Compound & Symmetry & Method & Result \\
\hline
TbNi10Si2 (terbium nickel silicide) & P4/nmm & r²SCAN & field gradient Vzz (Si) -3.03 ×10²¹ V/m²; field gradient's asymmetry (Si) 0.52 \\
GdNaPo2 & R-3m & r2SCAN+rVV10 & field gradient Vzz (Na) -0.044 ×10²¹ V/m²; field gradient's asymmetry (Na) 0.02; quadrupole coupling size (Na) 0.111 MHz; highest NQR line (Na) 0.055 MHz; field gradient Vzz (Gd) -0.38 ×10²¹ V/m²; field gradient's asymmetry (Gd) 0.17 \\